Ta11Ca8SbO38 (P2, monoclinic) / r²SCANh / cell volume per atom: 14 Å³/atom
Mg8Hg3PtS12 (P1), no spin / r²SCAN / E_form: -1.1 eV/atom